{"compound": "Al₂Te₃ monolayer (α-In₂Se₃ prototype)", "system": "relaxed from a polar start, fourfold metal below and sixfold above", "method": "r2SCAN+rVV10", "remark": "not checked against measurements", "thickness from atomic positions (z_max − z_min) [Å]": 6.85, "height of the central anion above the average metal height [Å]": 0.422, "2D polarization Pz (+z upward, normal to the layers) [pC/m]": -12.67, "vacuum-to-vacuum electrostatic potential step (top minus bottom) [V]": -1.431}
{"compound": "monolayer AlGaTe₃ in the α-In₂Se₃ structure with atomic sequence Te–Al–Te–Ga–Te from bottom to top", "system": "relaxed from a polar start, fourfold metal below and sixfold above", "method": "PBEsol", "remark": "not checked against measurements; rough, as the gap is nearly or fully closed; the polar form is unstable; another form is lower than the polar one", "thickness from atomic positions (z_max − z_min) [Å]": 6.90, "height of the central anion above the average metal height [Å]": 0.415, "2D polarization Pz (+z upward, normal to the layers) [pC/m]": -7.94, "vacuum-to-vacuum electrostatic potential step (top minus bottom) [V]": -0.897}